DFT results

amorphous Si3N4, surface groups: 4.3 NH2/nm² + 4.3 NH/nm², reaction [C5H9O2]* + HfCl4 → Cl* + [C5H9O2]HfCl3 at a full inhibitor layer of pivalic acid (bound by tBuCOOH + NH2* → C5H9O2* + NH3; 3.4 per nm²), 1.16 nm² of surface per supercell | r2SCAN+rVV10 (remark: not checked against measurements; from a constrained structure, not a true saddle; its edge-sharing tetrahedra may be unusually reactive; one patch of a glass that a learned potential made; the slab has a lower form) | E_TS − E(separated reactants): 3.37 eV | surface reaction barrier starting from the adsorbed state: 3.75 eV
tetragonal tantalum germanide (Ta5Ge3) (space group I4/mcm, No. 140), geometry optimized at the r²SCAN level | HSE06 + Boltzmann transport with a constant mean free path (remark: the same calculation in r2SCAN missed its lab check; the mean Hall coefficient's sign depends on the scattering that is assumed) | Hall carrier concentration n_H at 295 K (from the magnitude of the mean R_H): 0.425 ×10²² cm⁻³ | Hall mobility per nm of mean free path at 295 K: 4.85 cm² V⁻¹ s⁻¹
activated complex of the gas-phase reaction in which SiHCl3 silylates TaCl5 to yield Ta(SiCl3)Cl4 and HCl, singlet PES | ωB97X-D3(BJ) | breaking tantalum–chlorine bond distance: 2.76 Å | Mayer bond order of the scissile tantalum–chlorine bond: 0.46 | breaking hydrogen–silicon bond distance: 1.91 Å | Mayer bond order of the scissile hydrogen–silicon bond: 0.20 | forming Ta–Si bond length: 2.73 Å | Mayer bond order of the developing tantalum–silicon bond: 0.64
elementary step AlH2F* → AlHF* + H* at the Al/Ir-terminated (110) surface of IrAl | rev-vdW-DF2 (remark: this method missed its lab check) | E_TS relative to the gas-phase reactant: -3.42 eV